Calculated properties

compound, symmetry, functional, result
monoclinic Y3Cu2Sn4, #12, r²SCAN, Cu–Sn nearest-neighbor distance 2.50 angstrom; Y–Cu nearest-neighbor distance 2.98 angstrom
monoclinic Rb2Na3InI6, #12, r2SCAN+rVV10, Na–I nearest-neighbor distance 3.22 angstrom; In–I nearest-neighbor distance 3.51 angstrom; Rb–I nearest-neighbor distance 3.55 angstrom
orthorhombic EuPd, #63, r²SCAN, closest Pd–Pd contact distance 2.82 angstrom; Eu–Pd nearest-neighbor distance 3.07 angstrom
Cs2Co2Cl7, C2/m, r2SCAN+U+rVV10, Co–Cl nearest-neighbor distance 2.20 angstrom; Cs–Cl nearest-neighbor distance 3.35 angstrom